Computed values

Formula  Symmetry  System  Theory  Result
Pt2Cd  P-3m1  in the Pt2Ag lattice  HSE12  density of states within about 0.2 eV of the Fermi level 0.371 states/eV per atom; mean Fermi velocity 9.545 10⁵ m/s
PtRuCuAl  P4_2/mmc  -  HSE06  density of states within about 0.2 eV of the Fermi level 0.225 states/eV per atom; spin polarisation near the Fermi level -46.51 %; largest spin moment on one atom 1.133 μB
SrTbZn2Ga2  P-3m1  -  PBEsol  density of states within about 0.2 eV of the Fermi level 1.365 states/eV per atom; spin polarisation near the Fermi level -72.75 %; shear modulus (Hill average) 40.32 GPa; Young's modulus (Hill average) 97.34 GPa; elastic constant C11 142.2 GPa; elastic constant C12 21.20 GPa
Mo5Pt3  Cmmm  in the Nb5Pt3 lattice  LDA  density of states within about 0.2 eV of the Fermi level 1.079 states/eV per atom
Zn2Al  Cmmm  -  SCAN+rVV10  density of states within about 0.2 eV of the Fermi level 0.271 states/eV per atom
LiBC (lithium borocarbide)  P-6m2  -  mBEEF  density of states within about 0.2 eV of the Fermi level 0.039 states/eV per atom
Li5Pd  P-62m  -  PBEsol  density of states within about 0.2 eV of the Fermi level 0.343 states/eV per atom
PtCu  Cmcm  -  TPSS  density of states within about 0.2 eV of the Fermi level 0.786 states/eV per atom; mean Fermi velocity 3.552 10⁵ m/s
Al4ZnGa  P4/mmm  in the Mg4ZnGa lattice  HSE12+SOC  density of states within about 0.2 eV of the Fermi level 0.402 states/eV per atom
MgTiAu2  P6_3/mmc  -  v2-sregTM  density of states within about 0.2 eV of the Fermi level 0.586 states/eV per atom
BaSrZn4  Immm  -  HISS  density of states within about 0.2 eV of the Fermi level 0.634 states/eV per atom
TaAlRu3  Cmcm  -  OFR2  density of states within about 0.2 eV of the Fermi level 0.603 states/eV per atom